When A15 IrTi3 [Pm-3n, no. 223] (+3.6% biaxial strain in the (001) plane) is calculated with SevenNet-l3i5 (machine-learned potential) (remark: without LO-TO splitting), the highest Γ-point phonon frequency is 380 cm-1.